First-principles data

Formula & Space group & System & Theory & Remark & ΔH$_{f}$ [eV/atom] & measured \\
\hline
Pb$_{2}$SbBr & R$\bar{3}$m, rhombohedral & - & LDA & doubtful: it includes the strain energy of another functional's geometry & -0.4 & - \\
V2PdAuS4 & P-3m1 & - & HSE & doubtful: it includes the strain energy of another functional's geometry & -0.8 & - \\
VRh$_{2}$Ir & P4/mmm, tetragonal & - & GGA-PBEsol & - & -0.4 & - \\
Mg$_{4}$ZrAg & P4/mmm, tetragonal & - & MACE-MPA-0 (machine-learned potential) & - & -0.1 & - \\
K$_{3}$AgC$_{4}$N$_{4}$ & R3c, rhombohedral & - & r²SCAN+D3(BJ)-ATM & - & -0.3 & - \\
Mg$_{2}$PbGePAs$_{3}$ & P1, triclinic & - & r²SCAN+rVV10 & - & -0.3 & - \\
Sc$_{2}$ZrTiAu$_{8}$ & I4/mmm, tetragonal & - & r²SCAN & - & -0.7 & - \\
ScAlSn & Cmcm, orthorhombic & - & rSCAN & - & -0.4 & - \\
InGa$_{3}$Al$_{2}$Sb$_{6}$ & Pmm2, orthorhombic & - & r²SCAN+D4+SOC & doubtful: it includes the strain energy of another functional's geometry & -0.2 & - \\
Sc$_{2}$CuAl$_{3}$ & Cm, monoclinic & - & r²SCAN & - & -0.5 & - \\
SrHgF$_{4}$ & P4/mmm, tetragonal & 1 + 1 superlattice & r²SCAN & - & -2.9 & - \\
Ba$_{2}$MgCl$_{6}$ & P$\bar{6}$2m, hexagonal & - & HSE & - & -2.3 & - \\
La$_{4}$AuGa & P4/mmm, tetragonal & - & r²SCAN & - & -0.5 & - \\
CaHg$_{2}$ & Imma, orthorhombic & - & SG4 & - & -0.5 & CaHg2 (phase not stated): formation enthalpy -169 kJ/mol, or -0.584 eV/atom (298 K, Knudsen effusion mass spectrometry) \\
Cd$_{2}$P$_{2}$O$_{7}$ & C2/m, monoclinic & - & r²SCAN & - & -2.1 & - \\
Pt4Pd3Al & I4/mmm & - & r²SCAN+D3(BJ)-ATM+SOC & - & -0.4 & - \\
Ba$_{4}$H$_{4}$At$_{3}$I & I4mm, tetragonal & - & r²SCAN & - & -1.5 & - \\
TiMoNiAl & F$\bar{4}$3m, cubic & - & PET-OMat-S (machine-learned potential) & - & -0.2 & - \\
Sr$_{3}$AlO & Pm$\bar{3}$m, cubic & - & LDA & - & -1.3 & - \\
Pb$_{4}$CdTeSe$_{4}$ & I4/m, tetragonal & - & r²SCAN & - & -0.6 & - \\
YIr & P6$_{3}$/mmc, hexagonal & - & MACE-MPA-0 (machine-learned potential) & - & -0.7 & YIr (phase not stated): formation enthalpy -132 kJ/mol (298 K, high temperature calorimetry) \\
SrYNO & P4/mmm, tetragonal & - & RPA@r²SCAN & - & -2.3 & - \\
CsMg$_{2}$GaSe$_{4}$ & I$\bar{4}$2m, tetragonal & - & PET-OMAD-S (machine-learned potential) & - & -1.0 & - \\
HfPtZn$_{4}$ & P6/mmm, hexagonal & - & OFR2 & doubtful: it includes the strain energy of another functional's geometry & -0.4 & - \\